DFT results

Th2IrAs2 (P63/mmc) / r²SCAN / lightness (L*) 69 / CIE 1976 a* coordinate 5 / b* value 3 / C* value in CIELAB color space 6
Ca4Ga3Ge (Pmm2) / r²SCAN / lightness (L*) 75 / CIE 1976 a* coordinate -3 / b* value 9 / C* value in CIELAB color space 9